Calculated properties

At the PBE level, NiCs$_2$Sb$_2$ (Cmcm) shows a magnetization M of 0.00 μB per atom.
At the r2SCAN level, Cr$_2$Pb$_2$K$_2$O$_7$ (P-3) shows a magnetization M of 0.00 μB per atom.
According to PBEsol, Co$_3$Se$_4$ (tricobalt tetraselenide) (C2/m) has a magnetization M of 0.04 μB per atom.
According to PBE+U, K5Fe2VO6 (I-42d) has a magnetization M of 0.43 μB per atom.
At the PBE level, NiCoFe$_6$ (P4/mmm) shows a magnetization M of 2.23 μB per atom.
According to PBEsol, GaCo$_3$Fe$_2$ (P4/mmm) ((100)-plane biaxial strain: +1.5%) has a magnetization M of 1.60 μB per atom.
At the WC level, VHfS$_4$ (Cmmm) shows a magnetization M of 0.16 μB per atom.
At the PBE level, Ni$_3$Pd$_3$FeMn (P-4m2) (under uniaxial strain of -0.5% in the [110] direction) shows a magnetization M of 1.21 μB per atom.
At the PBEsol level, CoFe$_4$Mn$_3$ (C2/m) (under uniaxial strain of +2% in the [100] direction) (remark: doubtful) shows a magnetization M of 1.70 μB per atom.
According to TPSS, Heusler SnCoCu$_2$ has a magnetization M of 0.34 μB per atom.
According to revPBE, Fe2Pt3Ni3 (Cmmm) has a magnetization M of 1.22 μB per atom.
At the PBEsol level, Ni$_4$PdCoFe$_2$ (Pmmm) (under uniaxial strain of -0.75% in the [010] direction) shows a magnetization M of 1.29 μB per atom.